With DFT (r2SCAN), we obtain for an O vacancy with added H and OH near the interface of SiO2 on Si(001) (model 3) (5.6 Å into the amorphous SiO2 from interface 1) (remark: one site in one model; shallow levels aren't counted; a lower structure may be missing) a stable charge state throughout the Si band gap of 0.00 e.
Calculations on near-interface Si dangling bond (Si_3 back-bonds) with added NH2, Si2N2O on Si(001) (at a depth of 1.0 Å in the Si from interface 2) with hybrid DFT (HSE06) (remark: one site in one model; shallow levels aren't counted; a lower structure may be missing; the passivant also bonds to other atoms; its depth differs with its charge) yield a stable charge state throughout the Si band gap of 0.00 e.
Calculations on interstitial O near the interface of HfO2/SiO2 on Si(001) (1.6 Å into the amorphous HfO2 from interface 2, the first interface of SiO2 with HfO2, bonded to 4 Hf at charge -2) with TASK (remark: one site in one model; shallow levels aren't counted) yield a stable charge state throughout the Si band gap of -2 e.